Simulation summary

We ran HISS on a near-interface arsenic vacancy at the Al2O3/In0.5Ga0.5As(001) interface with cation termination (7.9 Å into the In0.5Ga0.5As from interface 2, the lower cation-terminated (001) face of In0.5Ga0.5As against Al2O3, at a site bonded to 2 Ga + 2 In) (remark: one site in one model; one charge is only metastable; the same calculation in HSE06 missed its lab check) and found that its transition level above valence band of In0.5Ga0.5As (+3/+1) is -0.15 eV, its transition level above valence band of In0.5Ga0.5As (+2/+1) is -0.42 eV, its transition level above valence band of In0.5Ga0.5As (+1/0) is 0.99 eV, its transition level above valence band of In0.5Ga0.5As (+1/-1) is 0.95 eV and its transition level above valence band of In0.5Ga0.5As (0/-1) is 0.90 eV.